Computed values

| compound | space group | theory | remark | heat of formation [eV/atom] | observed |
|---|---|---|---|---|---|
| Zn6S3SeTe2 | P3m1 | GGA-PBE | - | -0.62 | - |
| Hf2TiN3 | P2/m | GGA-PBE | - | -1.73 | - |
| InAlO3 | R3m | r²SCAN | doubtful: it includes the strain energy of another functional's geometry | -2.13 | - |
| ZnSe | P4/nmm | PET-OMat-S+D3(BJ) (machine-learned potential) | - | -0.50 | ZnSe (F-43m): formation enthalpy = -163 kJ/mol (298 K) |
| Ba2AlTaO6 | P4/mmm | GGA-PBEsol | - | -3.11 | - |
| BaMgHfZrO6 | Pmmm | GGA-PBE | - | -2.95 | - |
| AgAuSe | P63/mmc | GGA-PBEsol | - | 0.15 | - |
| GaB3N2Sb2 | Pmm2 | r²SCAN | doubtful: it includes the strain energy of another functional's geometry | 0.48 | - |
| full-Heusler NbFe2Al | Fm-3m | LAK | - | -0.04 | - |
| RhNiCuAl3 | Amm2 | GGA-PBEsol | - | -0.65 | - |
| Co2Cu3 | R-3m | GGA-PBEsol | - | 0.12 | - |
| RuWO5 | P4/mmm | GGA-PBEsol | - | -1.38 | - |
| CuNbO3 | R-3c | MACE-MPA-0 (machine-learned potential) | - | -1.95 | - |
| Hf2GeO6 | Immm | GGA-PBE | doubtful: it includes the strain energy of another functional's geometry | -2.58 | - |
| BaSc2HfO6 | R32 | MACE-MPA-0+D3(BJ) (machine-learned potential) | - | -3.40 | - |
| MgHfO3 | P4mm | MACE-MPA-0+D3(BJ) (machine-learned potential) | - | -3.06 | - |